DFT results

Calculations on cubic perovskite MnTlCl<sub>3</sub> in Pm-3m with r2SCAN yield a polycrystalline elastic modulus E of 49.9 GPa, a single-crystal elastic constant C11 of 67.7 GPa, a single-crystal elastic constant C12 of 25.2 GPa, a single-crystal elastic constant C13 of 25.2 GPa, a single-crystal elastic constant C33 of 67.7 GPa and a single-crystal elastic constant C44 of 18.2 GPa.
Calculations on galena (PbS) in Fm-3m with r2SCAN yield a polycrystalline elastic modulus E of 81.4 GPa, an orientation-averaged Poisson's ratio of 0.266, a single-crystal elastic constant C11 of 139 GPa, a single-crystal elastic constant C12 of 17.8 GPa, a single-crystal elastic constant C13 of 17.8 GPa and a single-crystal elastic constant C33 of 139 GPa. In the lab, PbS (Fm-3m) shows a Young's modulus of 70.2 GPa (300 K, ultrasonic pulse-echo), a Poisson's ratio of 0.28 (galena, isotropic mean value for mineral), a C11 of 127 GPa (galena, single crystal, 298 K) and a C12 of 29.8 GPa (300 K).
Calculations on MnBaF<sub>4</sub> in Cmc2<sub>1</sub> with r2SCAN yield a polycrystalline elastic modulus E of 61.6 GPa, an orientation-averaged Poisson's ratio of 0.325, a single-crystal elastic constant C11 of 141 GPa, a single-crystal elastic constant C12 of 41.3 GPa, a single-crystal elastic constant C13 of 60.1 GPa and a single-crystal elastic constant C33 of 68.1 GPa.
Calculations on NbSe<sub>3</sub> in P2<sub>1</sub>/m with r2SCAN yield a polycrystalline elastic modulus E of 49.5 GPa, an orientation-averaged Poisson's ratio of 0.239, a single-crystal elastic constant C12 of 10.7 GPa, a single-crystal elastic constant C13 of 16.6 GPa and a single-crystal elastic constant C33 of 73.1 GPa. As measured, it has a Young's modulus of 250 GPa (298 K, along chain axis, vibrating reed).
Calculations on Au in Fm-3m with r2SCAN yield a polycrystalline elastic modulus E of 53.4 GPa, a single-crystal elastic constant C11 of 168 GPa, a single-crystal elastic constant C12 of 146 GPa, a single-crystal elastic constant C13 of 146 GPa and a single-crystal elastic constant C33 of 168 GPa. In experiments on it, the Young's modulus is 81 GPa (fcc), the C11 is 186 GPa (single crystal, 298 K, adiabatic) and the C12 is 157 GPa (single crystal, 298 K, adiabatic).
Calculations on rock-salt ZrC in Fm-3m with r2SCAN yield a polycrystalline elastic modulus E of 412 GPa, a single-crystal elastic constant C11 of 472 GPa and a single-crystal elastic constant C33 of 472 GPa. Measurements on it find a Young's modulus of 410 GPa (cubic) and a C11 of 472 GPa (single crystal, 298 K, carbon-deficient, ZrC0.89 to ZrC0.94).